Simulation summary

We ran DD-r²SCAN on V_N in β-Si3N4 (on the N site with 3 Si neighbours at a mean 1.74 Å, net spin 1 μB at charge -2 and 0 μB at charge -3) (remark: a lower electronic state was found; such values missed their lab check) and found that its E(q = -2, Req of q = -3) − E(q = -2, Req of q = -2) is 1.09 eV, its HR factor, q = -2, starting at the q = -3 geometry is 19, its effective phonon energy at charge -2, -2/-3 configuration coordinate is 52 meV, its E(q = -3, Req of q = -2) − E(q = -3, Req of q = -3) is 0.96 eV, its HR factor, q = -3, starting at the q = -2 geometry is 16 and its effective phonon energy at charge -3, -2/-3 configuration coordinate is 52 meV.